{"formula": "HfRuFeGe", "sg": "F-43m", "xc": "SevenNet-0 (machine-learned potential)", "highest zone-centre vibration of the computed cell [cm⁻¹]": 205.5}
{"formula": "InAl2As2Sb", "sg": "Imm2", "xc": "PET-MAD-S 1.6 (machine-learned potential)", "highest zone-centre vibration of the computed cell [cm⁻¹]": 356.1}
{"formula": "Br6CsRbSn2", "sg": "R32", "xc": "DFT-HSE06", "highest zone-centre vibration of the computed cell [cm⁻¹]": 149.8}
{"formula": "KNaTe2Zn", "sg": "I-4m2", "xc": "r2SCAN+D3(BJ)-ATM", "highest zone-centre vibration of the computed cell [cm⁻¹]": 251.6}
{"formula": "CdGeO3 (cadmium metagermanate)", "sg": "R-3c", "xc": "WC", "highest zone-centre vibration of the computed cell [cm⁻¹]": 713.5}
{"formula": "Ba2Ga4Te3Se5", "sg": "Pm", "xc": "DFT-HSE06", "highest zone-centre vibration of the computed cell [cm⁻¹]": 273.6, "energy of mixing from BaGa2Te4 and BaGa2Se4 in the Cccm structure [meV/atom]": 11.59}
{"formula": "SbSeI", "sg": "C2/m", "xc": "r2SCAN+D3(BJ)", "highest zone-centre vibration of the computed cell [cm⁻¹]": 202.8}
{"formula": "As2Cs2Si", "sg": "Ibam", "xc": "DFT-r2SCAN", "highest zone-centre vibration of the computed cell [cm⁻¹]": 404.8}
{"formula": "ordered Si0.5Sn0.25Ge0.25", "sg": "Cc", "xc": "DFT (LDA)", "highest zone-centre vibration of the computed cell [cm⁻¹]": 490.1}
{"formula": "CoPt2W", "sg": "Cmmm", "xc": "EAM (force field)", "highest zone-centre vibration of the computed cell [cm⁻¹]": 217.8}
{"formula": "Cd2Mg2S3Se", "sg": "Imm2", "xc": "DFT-HSE06", "highest zone-centre vibration of the computed cell [cm⁻¹]": 278.7, "energy of mixing from MgCdS2 and MgCdSe2 in the I41/amd structure [meV/atom]": 10.61}
{"formula": "CdF6SrZn", "sg": "P312", "xc": "DFT-r2SCAN", "highest zone-centre vibration of the computed cell [cm⁻¹]": 430.7, "energy of mixing from SrZn2F6 and SrCd2F6 in the P-31m structure [meV/atom]": 6.523}
{"formula": "Al2AsGa2In2Sb5", "sg": "P1", "xc": "DFT-PBEsol", "highest zone-centre vibration of the computed cell [cm⁻¹]": 324.0, "energy of mixing from InGaAlAs3 and InGaAlSb3 in the Cc structure [meV/atom]": 6.147}
{"formula": "F6FeIn", "sg": "P-1", "case": "-1.5% strain along [11-20], no Poisson relaxation", "xc": "DFT-PBEsol", "highest zone-centre vibration of the computed cell [cm⁻¹]": 592.2, "largest spin moment on one atom [μB]": 4.037, "energy relative to the unstrained cell [meV/atom]": 0.449, "uniaxial stress, positive in tension [GPa]": -0.708}
{"formula": "AlAs2GaInP", "sg": "Cm", "xc": "DFT-PBEsol", "highest zone-centre vibration of the computed cell [cm⁻¹]": 412.4, "energy of mixing from Ga2AlPAs2 and In2AlPAs2 in the Cm structure [meV/atom]": 1.637}
{"formula": "ZnCdHgSe2Te", "sg": "Cm", "xc": "DFT-r2SCAN", "highest zone-centre vibration of the computed cell [cm⁻¹]": 202.1, "energy of mixing from Cd2HgSe2Te and Zn2HgSe2Te in the P3m1 structure [meV/atom]": 0.102}